First-principles data

freestanding HfO₂ membrane with (101) faces and 16 cation layers, derived from the polar oIII polymorph (Pca2_1), polar c axis, bare surfaces, positive and negative faces defined by the polarization before relaxation / r²SCAN+rVV10 (remark: not checked against measurements; the film left that phase as it relaxed, and what it became depends on the search; the phase may yet survive in DFT; a lower form may have been missed) / mean cation Bader charge in cation layer 13 (counted from the polarization's positive face): 2.66 e / mean cation Bader charge in cation layer 14 (counted from the polarization's positive face): 2.66 e / mean cation Bader charge in cation layer 15 (counted from the polarization's positive face): 2.65 e / mean cation Bader charge in cation layer 16 (counted from the polarization's positive face): 2.57 e